Within r2SCAN+rVV10, Rb₃CePu₃S₈ [R3̄m] is found to have a formation enthalpy of -1.97 eV per atom.